| Formula | Space group | System | Method | Remark | Result | experiment |
|---|---|---|---|---|---|---|
| (0001) α-Co surface | P63/mmc | 15.8 Å slab | DFT-LDA | doubtful: it includes the strain energy of another functional's geometry | surface energy γ 3.44 J/m^2 | Co (β (HCP), P63/mmc): mean surface energy = 2.1 J/m² |
| BiSbSeTe2 | R3m | - | PET-MAD-S 1.6+D3(BJ) (machine-learned potential) | - | single-crystal elastic constant C44 21.65 GPa | - |
| Ba3Si4 | P42/mnm | lanthanum-for-barium substitution (site 2 of 3), 1 out of 12 | DFT (PBEsol) | - | ΔE_sub -0.62 eV | - |
| Ge3Si | Pmm2 | Sb substituting for Ge (site 3 of 3), under -3% of biaxial strain in the (100) plane ({110} on the underlying cubic axes), 1 in 48 | DFT (PBEsol) | - | a-axis length 3.858 angstrom; b lattice parameter 4.061 angstrom; unit-cell edge length c 5.441 angstrom; average bond length at the dopant site (4 nearest neighbors) 2.576 angstrom; relative variation of the volume per atom 0.632 % | - |
| GeSi3C3Sn | P3m1 | - | r2SCAN meta-GGA | - | average DOS within approximately ±0.4 eV of the Fermi level 0.117 states/eV per atom | - |
| SiGe2N4 | P21/m | neutral germanium vacancy (site 2 of 2), 28-atom supercell | DFT (PBEsol) | - | cell spin magnetic moment 4 μB; largest atomic spin magnetic moment 0.593 μB | - |
| ThSi2-type BaGe2 | I41/amd | (110) surface, 5.0 Å film | DFT (PBE) | - | average DOS within approximately ±0.2 eV of the Fermi level 0.250 states/eV per atom | - |
| MoSeTe | P63mc | sheet, 2 layers | DFT (PBE) | - | calculated minimum direct energy gap 0.814 eV | - |
| YInSc3N5 | Cm | - | PET-MAD-S 1.6 (machine-learned potential) | - | isotropic shear modulus μ (Hill approximation) 125.0 GPa; polycrystalline Young's modulus (Hill) 303.4 GPa; highest Γ-point phonon frequency of the simulation cell 606.4 1/cm; ΔE_mix vs. C2/m Y2Sc3N5 and C2/m In2Sc3N5 -10.03 meV per atom; polycrystalline Poisson's ratio ν (Hill average) 0.213; longitudinal acoustic velocity (polycrystalline average) 7.877 km s⁻¹ | - |
| ordered In0.5Al0.5P | P3m1 | - | DFT (PBEsol) | - | a-axis length 3.999 angstrom; unit-cell edge length c 6.583 angstrom; mass density 3.711 g/cm3; average nearest-neighbor distance 2.412 angstrom; shortest interatomic distance d_min 2.367 angstrom | - |
| (110) AlCu surface | P4/mmm | 3.9 Å slab | DFT (PBEsol) | - | E_vac − E_F 4.49 eV | - |
| HfZr2Ti3N6 | C2/m | - | r2SCAN meta-GGA | - | average DOS within approximately ±0.4 eV of the Fermi level 0.421 states/eV per atom | - |
| KInS2 | I-42d | - | DFT (PBEsol) | - | a-axis length 7.160 angstrom; unit-cell edge length c 8.772 angstrom; mass density 3.220 g/cm3; average nearest-neighbor distance 2.623 angstrom; shortest interatomic distance d_min 2.461 angstrom | - |
| GeSiO4 | P2/c | (001) surface, 4.7 Å film | HSE03 | - | ionization potential 9.04 eV | - |
| (010) Sc3InAlN5 surface | Imm2 | 9.0 Å slab | HSE06 hybrid DFT | - | conduction band minimum below the vacuum level 2.45 eV | - |
| SnGe3Si2N8 | R3m | neutral tin antisite on the silicon site (4-fold site), 28-atom supercell | DFT-LDA | - | calculated largest E_g near the Fermi energy 2.206 eV; calculated energy gap between occupied and unoccupied states 2.206 eV | - |